First-principles data

At the r²SCAN level, L12 LuPt3 shows a total magnetic moment per atom of 0.0 μB/atom.
At the r²SCAN level, Au1 Hf2 Sb3 (space group P-4m2) (remark: with spin-orbit coupling) shows a formation energy ΔEcp relative to the most competing phases of 37 meV/atom.
According to RPBE, the (10-10) In1 Se1 Y2 surface (space group P63/mmc) has an E_ads(N) from RPBE of -1.02 eV.
According to r²SCAN, Ir2 V1 (space group P4/mmm) has a formation energy from the elements of -0.5 eV atom⁻¹.
According to r2SCAN+rVV10, K2BaNb2O7 (space group I4/mmm) has a total magnetic moment per atom of 0.0 μB/atom.
At the r²SCAN level, Ca1 F6 Ni2 (space group P-31m) shows a V/N of 13 Å³/atom.
At the r²SCAN level, the (111) Cu1 Ni1 Y1 surface (space group Pmma) (spin-restricted) shows a WF of 3.6 eV.
According to r2SCAN+rVV10, Fe1 O7 Sb3 (space group C2221) has a ρ of 6.41 g cm⁻³, a formation energy ΔEcp relative to the most competing phases of 232 meV/atom and an atomization energy per atom of 4.37 eV atom⁻¹.